{"formula": "unfunctionalized GaN(10-10)", "case": "ordered monolayer of the phosphonic acid C7H9O3P (R-PO(OH)2 → RPO3H* + H*, R = benzyl, H* on a surface anion), packing density 4.06 molecules/nm², 2 per supercell", "xc": "rev-vdW-DF2", "remark": "this kind of calculation missed its lab check; protons moved, so the layer isn't quite the equation's product", "height of the monolayer's topmost atom above that of the uncoated surface, excluding hydrogen atoms [angstrom]": 7.7}
{"formula": "pristine m-ZrO2(001)", "case": "ordered monolayer of the phosphonic acid C6H7O3P (R-PO(OH)2 → RPO3H* + H*, R = phenyl, H* on a surface anion), packing density 3.73 molecules/nm², 1 per supercell", "xc": "rev-vdW-DF2", "remark": "this kind of calculation missed its lab check; includes a rearrangement of the surface", "height of the monolayer's topmost atom above that of the uncoated surface, excluding hydrogen atoms [angstrom]": 5.1}
{"formula": "Si(111), with one OH on each top Si atom", "case": "ordered monolayer of the aminosilane C8H21NSi (O-H* + R-SiMe2(NMe2) → O-SiMe2R* + HNMe2, R = butyl), packing density 3.13 molecules/nm², 2 per supercell", "xc": "rev-vdW-DF2", "remark": "this kind of calculation missed its lab check", "height of the monolayer's topmost atom above that of the uncoated surface, excluding hydrogen atoms [angstrom]": 6.5}
{"formula": "unfunctionalized RuAl(110)", "case": "ordered monolayer of the amine C18H39N (R-NH2 → RNH2*, R = octadecyl), packing density 3.99 molecules/nm², 1 per supercell", "xc": "rev-vdW-DF2", "remark": "this kind of calculation missed its lab check; r2SCAN+rVV10's magnetism here may be an artefact", "height of the monolayer's topmost atom above that of the uncoated surface, excluding hydrogen atoms [angstrom]": 17.5}
{"formula": "bare Ru(0001)", "case": "ordered monolayer of the thiol C6HF5S (R-SH → RS* + ½ H2, R = pentafluorophenyl), 2.65 molecules per nm², 1 per cell", "xc": "rev-vdW-DF2", "remark": "this kind of calculation missed its lab check; a ring has leant over, and binds through its carbons", "height of the monolayer's topmost atom above that of the uncoated surface, excluding hydrogen atoms [angstrom]": 4.9}
{"formula": "clean Ir(111)", "case": "ordered monolayer of the sulfonic acid C18H38O3S (R-SO3H → RSO3* + ½ H2, R = octadecyl), packing density 3.93 molecules/nm², 1 per supercell", "xc": "rev-vdW-DF2", "remark": "this kind of calculation missed its lab check", "height of the monolayer's topmost atom above that of the uncoated surface, excluding hydrogen atoms [angstrom]": 19.1}